Calculated properties

r²SCAN gives an O atom (bonded to 1 Ga and 2 Zn; 2.93 Å from the defect) at an O vacancy (charge 0; the missing O was bonded to 3 Ga; nearest metals Ga at 1.4 Å, Ga at 1.6 Å, Ga at 2.0 Å, Zn at 3.4 Å and Ga at 3.5 Å) in amorphous Ga-Zn mixed oxide with a molar Ga-to-Zn ratio of 2:1 (remark: such values missed their lab check; a learned potential made the glass) a C_Q (e²qQ/h) of ¹⁷O of 4.78 MHz and an electric-field-gradient (EFG) asymmetry η of 0.57.
a mean-field microkinetic model on r²SCAN+rVV10//rev-vdW-DF2 (worse than guessing on published processes) predicts that Mo thermal ALD on Mo(111) (precursor: Mo(C6H5C2H5)2, reactant: O3) (doses: 10 Pa for 2 s then 100 Pa for 10 s, with 5 s purges, PhEt: ethylbenzene) (remark: this model missed its lab check; the growth of metal is probably false, as such processes give oxides; the precursor already loosens a ligand as it lands; the model has no sink for the precursor's carbon, so any that stays limits growth; saturation is unsure, as dense layers rebuild the surface; self-limited growth, with solid MoO2 favoured) has a net GPC (Mo, 300 °C) of 30 atoms/nm².
r²SCAN+rVV10 gives the etch step *NH + HI(g) → I (on 1 Al) + *NH-H (HI splitting its H-I bond) on AlN(10-10), with one F on each top Al and one H on each top N (0.93 nm² cell) an E_HOMO − E_vac of the slab before reaction of -8.55 eV, a lowest unoccupied orbital energy of the initial slab on the absolute vacuum scale of -3.28 eV and a dipole change Δμ per cell along the outward surface normal (TS minus starting surface) of -0.14 e Å.
HSE06 on r²SCAN geometries predicts that a Ga atom (bonded to 4 O at 1.81 to 1.89 Å) in amorphous InGaZnO_x (In/Ga/Zn molar ratio 5/1/6) (pristine, quenched model 7) (remark: such values missed their lab check; a learned potential made the glass) has a ⁷¹Ga quadrupole coupling C_Q (eQV_zz/h) of -17.4 MHz.
optB86b-vdW on r²SCAN geometries predicts that Na migration by the vacancy mechanism in VN (P-6m2) (on V's site, paired with a vacancy of V, rich limits set by the pure elements or spontaneous vacancies, ignoring other compounds) (remark: the same calculation in r2SCAN missed its lab check; a structure wasn't relaxed in its final electronic state; diffusion in real samples may be far faster) has a Q with thermal equilibrium vacancies (V-rich limit) of 6.75 eV and a Q with thermal equilibrium vacancies (N-rich limit) of 4.01 eV.
HSE06 gives the C(i) defect in Ge (germanium) (experimental lattice parameters, charge state +1, S = 1/2, approximately C_2v symmetry) a net spin magnetization summed over all C sites of 0.67 electrons and a net spin magnetization summed over all Ge sites of 0.33 electrons.
LAK on r²SCAN geometries gives an O atom (bonded to 2 Ga and 2 Zn; to 2 Ga and 1 Zn without the defect; 3.09 Å from the defect) at interstitial H (charge -1; as a hydroxyl; nearest metals Ga at 2.5 Å, Ga at 2.6 Å, Zn at 2.6 Å, Zn at 2.9 Å and Zn at 3.4 Å) in amorphous Ga-Zn mixed oxide with a molar Ga-to-Zn ratio of 1:1 (remark: such values missed their lab check; a learned potential made the glass; metals trap two of the electrons; includes a lasting rearrangement of the glass) a C_Q (e²qQ/h) of ¹⁷O of 1.54 MHz.
ωB97X-D3(BJ) predicts that the gas-phase protolysis Cu(P(CH3)3)Cp + HCl → Cu(P(CH3)3)Cl + CpH has an entropy of reaction at 298 K and 1 bar of 17.0 J/(mol K) and a ΔZPVE from reactants to products of 11.7 kJ mol⁻¹.
r²SCAN predicts that Y solute in cubic TiN (titanium mononitride) (Fm-3m, cubic) (chemical-potential range limited by precipitation of the pure elements or by vacancies forming spontaneously, without other compounds as competing phases) (remark: this method missed its lab check) has a Q (V_Ti mechanism, equilibrium, Ti-rich, from the most stable site) of 5.76 eV and a N-rich equilibrium activation enthalpy of diffusion via V_Ti, with its most stable site as the zero of energy of 3.55 eV.
PBEsol ΔSCF on HSE06 geometries predicts that an O atom (bonded to 2 Ga at 1.81 to 1.86 Å and 1 Zn at 1.96 Å; 4.5 Å from the defect's centre; 2.3 Å into the amorphous In3GaZn2O8 from the interface) at an O vacancy with added NH (charge 0; 1.1 Å into the amorphous In3GaZn2O8 from the interface) in a stack of a-Al2O3/a-In3GaZn2O8 stack (remark: atoms' shifts narrowly missed their lab check; one small model of the interface) has an O 1s core-level shift relative to the same atom in the defect-free structure of 0.04 eV, an initial-state contribution to the O 1s core-level shift relative to the same atom without the defect of 0.05 eV and a final-state term of ΔEB(O 1s) relative to the same atom in the defect-free model of -0.01 eV.
DD-PBE0 on HSE06 geometries predicts that the Sr(Ga) defect in GaN (gallium(III) nitride) (charge 0, spin 1/2, about Cs symmetry, nucleus: Ga with 4 N at 1.93 to 1.95 Å, 3.29 Å from the atom with the most spin) has a ⁶⁹Ga quadrupole coupling constant of -4.39 MHz and a spin density integrated over the atom's Voronoi cell of -0.002 electrons.
rev-vdW-DF2 gives the band of the bend of OH bonded to three La (mixed with the bend of OH bonded to Hf and two La; the 2nd highest in wavenumber of 3 such; 2 modes per cell) at the reacting site after the step O-H* + HfCl4 → O-HfCl3* + HCl on hydroxylated hexagonal La2O3(0001), with 10.0 OH per nm² (1.2 nm² cell) (remark: not checked against measurements; one of several forms of this termination; the product may have lower forms) an out-of-plane IR intensity per cell of 47 km/mol.
r²SCAN gives an In atom (bonded to 5 O; to 6 O without the defect; 2.34 Å from the defect) at an O vacancy (charge +2; the missing O was bonded to 4 In; nearest metals In at 2.0 Å, In at 2.3 Å, In at 2.3 Å, In at 2.4 Å and Ga at 3.8 Å) in amorphous In-Ga-Zn oxide (In:Ga:Zn = 2:3:1) (remark: not checked against measurements; a learned potential made the glass; includes a lasting rearrangement of the glass; without the cell's charged background, about 0.2 eV higher per unit of positive charge; with the core hole its sign may differ) an In 1s XPS binding energy shift (initial-state approximation) referenced to the mean of all In sites in the defect-free film of 0.20 eV and an In 1s BE shift (initial state only, same atom, defective minus pristine) of 0.20 eV.
ωB97M-V/C-PCM//B3LYP-D4 predicts that the reaction in which the F⁻ anion splits the Si–O bond of SiF3–OGa(OH)2(H2O) (a cluster model of gallium silicate) in water (microsolvated by 3 extra waters, 1 mol/L etchant, associative route) (remark: this method missed its lab check; the change with temperature is unreliable; the metal has fewer neighbors than in many solids, so may react far more easily than its film; the metal may hold too few waters; forms with a further bridge, which can be much lower, were left out) has a log10 of the pseudo-first-order Eyring rate constant per bond in s⁻¹ at 80 °C and 1 mol/L etchant of 7.5.
r²SCAN gives a Ga atom (bonded to 5 O; 3.74 Å from the defect) at interstitial H (charge -1; as H on metal; nearest metals Ga at 1.6 Å, Ga at 2.3 Å, Ga at 3.0 Å, Ga at 3.1 Å and Ga at 3.2 Å) in amorphous Ga2O3 (remark: not checked against measurements; a learned potential made the glass; usually not the lowest form at this charge; without the cell's charged background, about 0.2 eV higher per unit of positive charge; with the core hole its sign may differ) a Ga 1s XPS binding energy shift (initial-state approximation) referenced to the mean of all Ga sites in the defect-free film of -0.31 eV and a Ga 1s BE shift (initial state only, same atom, defective minus pristine) of -0.01 eV.
rev-vdW-DF2 gives the reaction Ru(hfac)2(CO)2* → Ru(hfac)(CO)2* + hfac* on Ru(0001) precovered with 5.0 O per nm² (1.59 nm² cell, hfac: hexafluoroacetylacetonate) (remark: the barrier may be too high, as the path starts above the reactants' lowest state; DFT didn't follow the whole path) a stretched Ru-O bond length in the TS geometry (bond breaking) of 2.21 Å, a modulus of the imaginary harmonic frequency of the transition structure on a rigid slab of 75 1/cm, a total net Bader charge of the adsorbed species in the TS geometry of -1.53 e and a zero-point vibrational energy correction to the forward reaction barrier of -0.07 eV.
ωB97M-V/C-PCM//B3LYP-D4 predicts that H3PO4-mediated Si–O bond scission in the SiO2 model cluster Si(OH)F2-OSiH3 in water (microsolvated by 4 extra waters, 1 mol/L etchant, associative route) (remark: this method missed its lab check) has a ΔG‡ at 25 °C (maximum rise in G from the reactants or any prior minimum) of 49.6 kJ mol⁻¹ and a log10 of the pseudo-first-order Eyring rate constant per bond in s⁻¹ at 25 °C and 1 mol/L etchant of 4.1.
DD-r²SCAN predicts that the Rh(Zn) defect in ZnO (zinc(II) oxide) (global-minimum configuration found for each charge state) (remark: not checked against measurements) has a (1+/0) thermodynamic transition level above the valence band edge of 1.57 eV, a ∂(ε(+1/0) − E_VBM)/∂P of -13 meV/GPa and a pressure derivative of the (+1/0) level depth below the conduction-band minimum of 29 meV/GPa.
HSE06 predicts that Tc on Hf's site in monoclinic HfO2 (P21/c) (charge +2, spin 1/2, about C1 symmetry, nucleus: Tc with 7 O at 1.82 to 2.27 Å, part of the defect and with the most spin) (remark: not checked against measurements) has a ⁹⁹Tc quadrupole coupling χ = eQV_zz/h of 63.2 MHz and an EFG asymmetry (Vxx − Vyy)/Vzz of 0.47.
ωB97M-V/SMD//B3LYP-D4 gives the aqueous cleavage of the Si-O bond of Si(OH)2F-OSi(OH)3 (a cluster model of SiO2) by water (2 further explicit waters, in pure water, associative path) (remark: this method missed its lab check) a ΔG‡ at 25 °C (maximum rise in G from the reactants or any prior minimum) of 59.0 kJ mol⁻¹ and a log10 of the pseudo-first-order Eyring rate constant per bond in s⁻¹ at 25 °C in pure water of 2.5.
G0W0@ωB97X-D3(BJ)//ωB97X-D3(BJ) gives gaseous PCl2(OEt) (name: dichloro(ethoxy)phosphine) (remark: not checked against measurements) a negative of the energy of occupied level 14 relative to vacuum, counted from the highest, degenerate levels grouped of 21.6 eV, a negative of the energy of occupied level 15 relative to vacuum, counted from the highest, degenerate levels grouped of 25.0 eV, a negative of the energy of occupied level 16 relative to vacuum, counted from the highest, degenerate levels grouped of 25.1 eV, a negative of the energy of occupied level 17 relative to vacuum, counted from the highest, degenerate levels grouped of 26.3 eV and a negative of the energy of occupied level 18 relative to vacuum, counted from the highest, degenerate levels grouped of 32.7 eV.
rev-vdW-DF2//r²SCAN+rVV10 predicts that the etch step (*O)3Si(OH) + HF(g) + H2O(g) → (*O)2SiF(OH) + *OH + H2O(g) (HF breaking the Si-O back bond, with H2O as the proton's relay) on trimethylsilylated amorphous SiO2 (2.1 OSi(CH3)3 nm⁻², 2.1 OH nm⁻²) (initial coordination shell of the reacting Si: 4 O at 1.60, 1.61, 1.62 and 1.65 Å, scissile bond 1.61 Å, supercell area 1.45 nm²) (remark: not checked against measurements; one patch of a glass that a learned potential made; one site of one small amorphous model) has an energy change on co-adsorbing the two unreacted molecules (negative means bound) of -1.12 eV, a ΣE(isolated products) − ΣE(isolated reactants) of 0.81 eV and a reaction energy E_rxn (separated reactants to separated products, best of the sites sampled) of -0.94 eV.
r²SCAN predicts that interstitial C in beta-Si3N4 (P63/m) (charge -2) has a d(C–N) to the closest N atom of 1.50 Å, a C–N stretching force constant for the nearest N atom of 16.4 eV/Å², a d(C–Si) to the closest Si atom of 1.79 Å, a C–Si stretching force constant for the nearest Si atom of 17.9 eV/Å², a d(C–Si) for the 2nd closest Si atom of 1.81 Å and a radial C–Si force constant kr (2nd closest neighbouring Si atom) of 17.9 eV/Å².
HSE06 gives the N(i) defect in monoclinic zirconium oxide (P2_1/c, monoclinic) (M_tot = 0 μ_B at q = -1, M_tot = 1 μ_B at q = -2) (remark: a lower electronic state was found; one charge is never the lowest (negative U); one vibration describes it poorly; the host also self-traps holes; such values missed their lab check) a full width at half maximum of the emission band at 0 K for hole capture at charge -2 of 0.49 eV.
r²SCAN gives the V(Sb) defect in GaSb (gallium(III) antimonide) (M_tot = 0 μ_B at q = +1, M_tot = 1 μ_B at q = 0) (remark: one charge is never the lowest (negative U)) a ΔQ in the one-dimensional configuration coordinate diagram (+1/0) of 6.79 amu^½ Å and a largest atomic displacement between the +1 and 0 charge states of 0.72 Å.
LAK on r²SCAN geometries gives a Ga atom (bonded to 4 O; 2.51 Å from the defect) at interstitial H (charge +1; as a hydroxyl; nearest metals Ga at 2.4 Å, Ga at 2.5 Å, In at 2.5 Å, Ga at 2.6 Å and In at 2.8 Å) in amorphous In-Ga mixed oxide with a molar In-to-Ga ratio of 1:2 (remark: such values missed their lab check; a learned potential made the glass) a ⁷¹Ga quadrupole coupling C_Q (eQV_zz/h) of 13.1 MHz.
r²SCAN molecular dynamics predicts that the recoil ejection of Si from the surface of bare 4H-SiC(11-20) (PKA: Si with 3 Si–C bonds to the surface, depth from topmost atom: 0.23 Å, E_PKA = 14.0 eV, direction: outward normal, cell: 1.07 nm², temperature: 0 K, one trajectory) has an E⊥(Si) at t = 54.75 fs of 1.64 eV, an E⊥(Si) at t = 69.74 fs of 1.07 eV and an E⊥(Si) at t = 90.53 fs of 0.80 eV.
r²SCAN+rVV10 gives C2H4 on fluorinated bixbyite Y2O3(111) (3.1 bridging F/nm²) (molecular adsorbate, areal density 0.52 nm⁻²) (remark: not checked against measurements) an E_slab+ads − E_slab − E_ads,free of -0.57 eV.
LAK on r²SCAN geometries predicts that an O atom (bonded to 1 Ga and 2 Zn; 3.16 Å from the defect) at an O vacancy holding one H (charge -1; as H on metal; the missing O was bonded to 2 Ga and 1 Zn; nearest metals Ga at 1.6 Å, Zn at 1.7 Å, Ga at 1.9 Å, Ga at 2.9 Å and Zn at 3.4 Å) in amorphous InGaZnO_x (In/Ga/Zn molar ratio 1/3/2) (remark: such values missed their lab check; a learned potential made the glass; it may ionize in a larger cell; metals trap two of the electrons, and in HSE06 such forms are almost never as stable as charge +1; the sign means little, as η is near 1) has a C_Q (e²qQ/h) of ¹⁷O of -3.97 MHz.
DD-PBE0 on HSE06 geometries gives the (Se(Si)–F(i)) defect complex in Si (elemental silicon) (q = 0, S = 1/2, approximate Cs symmetry) (remark: probably depends on the cell's size; sensitive to the k-mesh) a net spin magnetization summed over all F sites of 0.01 electrons, a net spin magnetization summed over all Se sites of 0.03 electrons and a net spin magnetization summed over all Si sites of 0.95 electrons.
PBEsol predicts that VSi2 (P6222) (C40 structure, in tension along [10-10], other stresses relaxed) has a Cauchy stress at 15% tensile strain of 26.6 GPa, a Cauchy stress at 16.2% tensile strain of 26.7 GPa, a Cauchy stress at 17.5% tensile strain of 26.6 GPa and a Cauchy stress at 20% tensile strain of 25.8 GPa.
r²SCAN predicts that an O atom (bonded to 1 In and 3 Zn; 2.91 Å from the defect) at interstitial H (charge -1; as a hydroxyl; nearest metals Zn at 2.5 Å, Zn at 2.8 Å, In at 2.8 Å, In at 2.8 Å and Zn at 2.8 Å) in amorphous InGaZnO_x (In/Ga/Zn molar ratio 5/1/3) (remark: such values missed their lab check; a learned potential made the glass; it may ionize in a larger cell; metals trap two of the electrons, and in HSE06 such forms are almost never as stable as charge +1; includes a lasting rearrangement of the glass) has a C_Q (e²qQ/h) of ¹⁷O of 1.90 MHz and an electric-field-gradient (EFG) asymmetry η of 0.43.